{"formula": "COH adsorbed on Ru(0001)", "xc": "r²SCAN+rVV10//rev-vdW-DF2", "remark": "the same calculation in rev-vdW-DF2 missed its lab check", "formation energy (against CH4(g), H2O(g) and H2(g)) [eV]": 0.95}
{"formula": "Si", "case": "Ni substitutional, net spin 0 μB at charge 0 and 1 μB at charge -1", "xc": "r²SCAN", "remark": "the spin is unsure; the carrier changes its orbital on the way; from an extrapolated curve; such barriers missed their lab check, and real ones can be far lower", "classical capture barrier from the configuration-coordinate curves (electron capture at charge 0) [eV]": 0.11}
{"formula": "amorphous indium-zinc oxide (1:5 In:Zn)", "case": "O atom (bonded to 1 In and 3 Zn; 2.88 Å from the defect) at interstitial H (charge -1; as H on metal; nearest metals Zn at 1.7 Å, Zn at 1.9 Å, Zn at 2.3 Å, Zn at 2.6 Å and Zn at 3.1 Å)", "xc": "r²SCAN", "remark": "not checked against measurements; a learned potential made the glass; usually not the lowest form at this charge; without the cell's charged background, about 0.2 eV higher per unit of positive charge; with the core hole its sign may differ", "initial-state O 1s binding-energy shift (relative to its element's mean in the defect-free film) [eV]": -0.02, "initial-state O 1s binding-energy shift (relative to the same atom without the defect) [eV]": -0.08}
{"formula": "gaseous SiHMe(OEt)2", "case": "name: diethoxy(methyl)silane (DEMS)", "xc": "binary-encounter-Bethe (BEB) theory on Hartree-Fock orbitals with an ωB97M-V threshold", "remark": "not checked against measurements", "electron-impact ionization rate coefficient (Maxwellian electrons, kT = 2 eV) [m³/s]": 2.2e-16, "electron-impact ionization rate coefficient (Maxwellian electrons, kT = 3 eV) [m³/s]": 2.3e-15, "electron-impact ionization rate coefficient (Maxwellian electrons, kT = 5 eV) [m³/s]": 1.9e-14, "electron-impact ionization rate coefficient (Maxwellian electrons, kT = 10 eV) [m³/s]": 1.1e-13}
{"formula": "NiAs-type PbPt", "case": "(0001) top surface, current along [11-20], single crystal with fully diffuse surfaces", "xc": "r²SCAN + a Boltzmann size-effect model", "remark": "not checked against measurements; its bulk resistivity comes from a calculation that missed its lab check", "square-wire resistivity at 295 K (5 nm wide) [μΩ cm]": 31.3, "square-wire resistivity at 295 K (10 nm wide) [μΩ cm]": 22.3, "square-wire resistivity at 295 K (20 nm wide) [μΩ cm]": 17.8}
{"formula": "COS adsorbed on bare α-Al2O3(0001)", "case": "coverage 0.73 per nm², intact", "xc": "r²SCAN+rVV10 in VASP", "remark": "not checked against measurements", "adsorption energy (negative if bound) [eV]": -1.50}
{"formula": "Y-doped polar orthorhombic (Pca2_1) Hf0.5Zr0.5O2 with Y on 6.25% of cation sites, compensating vacancies on 1.56% and uncompensated vacancies on 3.12% of the O sites", "case": "stress-free, one quasi-random Hf15Zr15Y2O61 cell, uniform polarization reversal through the tetragonal structure", "xc": "LDA", "remark": "not checked against measurements", "switching barrier [meV per formula unit]": 40.2, "energy of the reversed state relative to the start, with the dopants left in place [meV per formula unit]": 19.7, "spontaneous polarization (half the charge switched along c) [μC/cm²]": 50.8}
{"formula": "Si0.5Ge0.5(100)-(2×1):H with one H per dimer atom", "case": "C atom (in C2H6N; bonded to 3 H and N; one of 2 alike) of reacted Sn(NMe2)4 (split into C6H18N3Sn (on Ge) and C2H6N (on Si)), coverage 0.82 per nm²", "xc": "PBEsol ΔSCF on r²SCAN+rVV10 geometries", "remark": "its lab check passed, but had no case like this; one random arrangement of the alloy; other products may be lower", "core-level C 1s binding energy (from the vacuum level of the adsorbate-free surface, calibrated to one measured line) [eV]": 289.70}
{"formula": "nickel interstitial in amorphous CaMgSi2O6", "case": "charge +1, mean over cells", "xc": "DD-PBE0 on r²SCAN geometries", "remark": "not checked against measurements; a learned potential made the glass", "barrier to migrate 10 Å from its lowest site [eV]": 1.31}
{"formula": "NbC(111) surface", "sg": "#225", "case": "15.5 Å slab, with a stepped cut in a cell of 6.34 × 6.34 Å at 60°, on one of the slab's two faces, for the outermost C atom", "xc": "r²SCAN", "Bader charge [e]": -1.44, "shortest C-Nb distance [Å]": 2.074}
{"formula": "CHCCCHO* dissociation into CCCHO* and CH* on Mo(110)", "xc": "optB88-vdW//rev-vdW-DF2", "remark": "not checked against measurements", "reaction energy (each species adsorbed separately) [eV]": -0.47}
{"formula": "gas-phase reaction B(OEt)3 → B(OH)(OEt)2 + C2H4", "xc": "transition-state theory on PBE0-D3(BJ)", "remark": "not checked against measurements", "log10 of the high-pressure rate constant in s⁻¹ (200 °C)": -15.9, "log10 of the high-pressure rate constant in s⁻¹ (300 °C)": -10.6, "log10 of the high-pressure rate constant in s⁻¹ (400 °C)": -6.9}
{"formula": "amorphous oxide with a metal composition of In:Ga:Zn = 1:2:1", "case": "O atom (bonded to 2 In and 1 Ga; 3.05 Å from the defect) at interstitial H (charge -1; as a hydroxyl; nearest metals In at 2.5 Å, In at 2.6 Å, In at 2.6 Å, Ga at 2.9 Å and In at 3.0 Å)", "xc": "LAK on r²SCAN geometries", "remark": "such values missed their lab check; a learned potential made the glass; it may ionize in a larger cell; metals trap two of the electrons, and in HSE06 such forms are almost never as stable as charge +1; includes a lasting rearrangement of the glass; the sign means little, as η is near 1", "quadrupole coupling C_Q of ¹⁷O [MHz]": -2.94}
{"formula": "MgHg", "sg": "Pm-3m", "case": "r2SCAN structure", "xc": "LAK", "product ρλ of resistivity and mean free path (constant mean free path) [×10⁻¹⁶ Ω m²]": 8.00}
{"formula": "Σ11 (332)[1-10] symmetric tilt grain boundary in rock-salt MgO", "xc": "GGA-PBEsol", "remark": "not checked against measurements", "work of separation [J/m²]": 3.61}
{"formula": "reaction of H3O⁺(aq) with the SiO2 model cluster Si(OH)3-OSi(OH)3 that hydrolyzes the Si–O bond", "case": "no further explicit waters, etchant at 1 mol/L, associative path", "xc": "LC-ωPBE-D3(BJ)/SMD//B3LYP-D4", "remark": "this method missed its lab check; with so few waters the separated reactants lie too high, so the etchant seems too reactive", "Gibbs energy barrier at 25 °C (largest rise from the reactants or any minimum reached first) [kJ/mol]": 93.1, "log10 of the Eyring rate per bond in s⁻¹ (25 °C, 1 mol/L of etchant)": -3.5}